{"compound": "amorphous InGaZnO4 with a low mass density of 5.53 g cm⁻³", "system": "Ga atom (bonded to 4 O; 3.69 Å from the defect) at an O vacancy (charge 0; the missing O was bonded to 1 In, 1 Ga and 1 Zn; nearest metals Ga at 1.5 Å, Zn at 1.7 Å, In at 2.1 Å, Ga at 2.8 Å and Ga at 3.3 Å)", "method": "LAK on r²SCAN geometries", "remark": "such values missed their lab check; a learned potential made the glass", "⁷¹Ga quadrupole coupling C_Q (eQV_zz/h) [MHz]": -13.6}
{"compound": "amorphous indium gallium zinc oxide with an atomic ratio of In:Ga:Zn = 1:3:2", "system": "Ga atom (bonded to 4 O; 2.91 Å from the defect) at interstitial H (charge +1; as a hydroxyl; nearest metals Ga at 2.5 Å, In at 2.6 Å, Zn at 2.7 Å, Ga at 2.9 Å and Ga at 3.3 Å)", "method": "LAK on r²SCAN geometries", "remark": "such values missed their lab check; a learned potential made the glass", "⁷¹Ga quadrupole coupling C_Q (eQV_zz/h) [MHz]": 10.8}
{"compound": "amorphous In-Ga-Zn oxide (In:Ga:Zn = 1:1:2)", "system": "Ga atom (bonded to 4 O; 3.26 Å from the defect) at interstitial H (charge -1; as H on metal; nearest metals Zn at 1.8 Å, In at 1.9 Å, Zn at 2.9 Å, Ga at 3.0 Å and Zn at 3.2 Å)", "method": "HSE06 on r²SCAN geometries", "remark": "such values missed their lab check; a learned potential made the glass; usually not the lowest form at this charge", "⁷¹Ga quadrupole coupling C_Q (eQV_zz/h) [MHz]": 11.7}
{"compound": "amorphous indium gallium zinc oxide with an atomic ratio of In:Ga:Zn = 2:3:1", "system": "Ga atom (with a share of the trapped electrons; neighbours O at 1.95, 1.98 and 2.02 Å; nearest metal In at 2.84 Å; 4.28 Å from the defect) at an O vacancy holding one H (charge -1; as H on metal; the missing O was bonded to 1 In and 2 Ga; nearest metals Ga at 1.6 Å, Ga at 2.2 Å, In at 2.5 Å, Ga at 2.7 Å and Ga at 3.5 Å)", "method": "LAK on r²SCAN geometries", "remark": "such values missed their lab check; a learned potential made the glass; it may ionize in a larger cell; metals trap two of the electrons, and in HSE06 such forms are almost never as stable as charge +1", "⁷¹Ga quadrupole coupling C_Q (eQV_zz/h) [MHz]": -20.7, "asymmetry η_Q of the quadrupole coupling tensor": 0.54}
{"compound": "non-crystalline Ga2O3", "system": "Ga atom (bonded to 5 O; 3.24 Å from the defect) at interstitial H (charge -1; as a hydroxyl; nearest metals Ga at 2.4 Å, Ga at 2.4 Å, Ga at 2.5 Å, Ga at 2.8 Å and Ga at 3.2 Å)", "method": "r2SCAN", "remark": "such values missed their lab check; a learned potential made the glass; metals trap two of the electrons, and in HSE06 such forms are almost never as stable as charge +1; includes a lasting rearrangement of the glass", "⁷¹Ga quadrupole coupling C_Q (eQV_zz/h) [MHz]": 18.9, "asymmetry η_Q of the quadrupole coupling tensor": 0.73}
{"compound": "amorphous In-Ga-Zn oxide (In:Ga:Zn = 5:1:6)", "system": "Ga atom (neighbours O at 1.82, 1.82 and 1.82 Å; H at 1.66 Å; nearest metal Zn at 3.10 Å; 1.66 Å from the defect) at an O vacancy holding two H (charge 0; as two H on metals; the missing O was bonded to 2 In and 1 Ga; nearest metals Ga at 1.8 Å, In at 2.1 Å, Zn at 3.0 Å, In at 3.2 Å and Zn at 3.4 Å)", "method": "r2SCAN", "remark": "such values missed their lab check; a learned potential made the glass; includes a lasting rearrangement of the glass; the sign means little, as η is near 1", "⁷¹Ga quadrupole coupling C_Q (eQV_zz/h) [MHz]": 13.9, "asymmetry η_Q of the quadrupole coupling tensor": 0.92}
{"compound": "amorphous In-Ga oxide (In:Ga = 1:1)", "system": "Ga atom (bonded to 4 O at 1.80 to 1.89 Å), defect-free, quenched sample 3", "method": "r2SCAN", "remark": "such values missed their lab check; a learned potential made the glass", "⁷¹Ga quadrupole coupling C_Q (eQV_zz/h) [MHz]": -17.8, "asymmetry η_Q of the quadrupole coupling tensor": 0.69}
{"compound": "amorphous indium gallium zinc oxide with an atomic ratio of In:Ga:Zn = 2:2:1", "system": "Ga atom (bonded to 5 O at 1.85 to 2.07 Å), quenched structure 3, no defects", "method": "LAK on r²SCAN geometries", "remark": "such values missed their lab check; a learned potential made the glass", "⁷¹Ga quadrupole coupling C_Q (eQV_zz/h) [MHz]": -15.5}
{"compound": "amorphous In-Ga oxide (In:Ga = 1:5)", "system": "Ga atom (bonded to 4 O; 2.63 Å from the defect) at interstitial H (charge -1; as a hydroxyl; nearest metals Ga at 2.6 Å, Ga at 2.6 Å, In at 2.8 Å, Ga at 3.1 Å and Ga at 3.1 Å)", "method": "LAK on r²SCAN geometries", "remark": "such values missed their lab check; a learned potential made the glass; metals trap two of the electrons, and in HSE06 such forms are almost never as stable as charge +1", "⁷¹Ga quadrupole coupling C_Q (eQV_zz/h) [MHz]": -14.6}
{"compound": "amorphous indium gallium zinc oxide with an atomic ratio of In:Ga:Zn = 3:2:1", "system": "Ga atom (bonded to 5 O; 3.53 Å from the defect) at an O vacancy holding one H (charge +1; as H on metal; the missing O was bonded to 2 In and 2 Ga; nearest metals In at 2.0 Å, Ga at 2.3 Å, In at 2.3 Å, Ga at 2.4 Å and In at 2.9 Å)", "method": "r2SCAN", "remark": "such values missed their lab check; a learned potential made the glass", "⁷¹Ga quadrupole coupling C_Q (eQV_zz/h) [MHz]": 19.8, "asymmetry η_Q of the quadrupole coupling tensor": 0.71}
{"compound": "amorphous In-Ga-Zn oxide (In:Ga:Zn = 2:1:2)", "system": "Ga atom (with a share of the trapped electrons; neighbours O at 1.88, 1.90 and 1.96 Å; nearest metal In at 2.73 Å; 1.24 Å from the defect) at an O vacancy (charge 0; the missing O was bonded to 1 In and 2 Ga; nearest metals Ga at 1.2 Å, In at 1.9 Å, Ga at 2.1 Å, Ga at 3.3 Å and Zn at 3.4 Å)", "method": "r2SCAN", "remark": "such values missed their lab check; a learned potential made the glass; it may ionize in a larger cell", "⁷¹Ga quadrupole coupling C_Q (eQV_zz/h) [MHz]": -22.4, "asymmetry η_Q of the quadrupole coupling tensor": 0.73}
{"compound": "amorphous indium gallium zinc oxide with an atomic ratio of In:Ga:Zn = 1:2:1", "system": "Ga atom (bonded to 4 O; 3.17 Å from the defect) at an O vacancy holding two H (charge +2; as one H on metal and a hydroxyl; the missing O was bonded to 2 In, 1 Ga and 1 Zn; nearest metals Zn at 2.0 Å, Ga at 2.1 Å, In at 2.5 Å, In at 2.9 Å and Ga at 3.2 Å)", "method": "r2SCAN", "remark": "such values missed their lab check; a learned potential made the glass", "⁷¹Ga quadrupole coupling C_Q (eQV_zz/h) [MHz]": -21.3, "asymmetry η_Q of the quadrupole coupling tensor": 0.77}
{"compound": "amorphous In-Ga-Zn oxide (In:Ga:Zn = 1:1:4)", "system": "Ga atom (bonded to 5 O at 1.87 to 2.04 Å), defect-free, quenched sample 3", "method": "r2SCAN", "remark": "such values missed their lab check; a learned potential made the glass", "⁷¹Ga quadrupole coupling C_Q (eQV_zz/h) [MHz]": -12.9, "asymmetry η_Q of the quadrupole coupling tensor": 0.37}
{"compound": "amorphous In-Ga-Zn oxide (In:Ga:Zn = 2:1:3)", "system": "Ga atom (with a share of the trapped electrons; neighbours O at 1.80, 1.88 and 1.91 Å; nearest metal In at 2.87 Å; 1.67 Å from the defect) at an O vacancy (charge 0; the missing O was bonded to 2 In, 1 Ga and 1 Zn; nearest metals Ga at 1.7 Å, In at 2.1 Å, In at 2.4 Å, Zn at 2.7 Å and Zn at 2.9 Å)", "method": "LAK on r²SCAN geometries", "remark": "such values missed their lab check; a learned potential made the glass; it may ionize in a larger cell", "⁷¹Ga quadrupole coupling C_Q (eQV_zz/h) [MHz]": -13.8, "asymmetry η_Q of the quadrupole coupling tensor": 0.47}
{"compound": "amorphous indium gallium zinc oxide with an atomic ratio of In:Ga:Zn = 1:3:6", "system": "Ga atom (with a share of the trapped electrons; neighbours O at 1.84, 1.93 and 1.95 Å; nearest metal Zn at 2.34 Å; 1.53 Å from the defect) at an O vacancy (charge 0; the missing O was bonded to 1 Ga and 2 Zn; nearest metals Ga at 1.5 Å, Zn at 1.6 Å, Zn at 2.6 Å, Ga at 2.9 Å and Zn at 3.7 Å)", "method": "HSE06 on r²SCAN geometries", "remark": "such values missed their lab check; a learned potential made the glass; includes a lasting rearrangement of the glass", "⁷¹Ga quadrupole coupling C_Q (eQV_zz/h) [MHz]": -32.9, "asymmetry η_Q of the quadrupole coupling tensor": 0.21}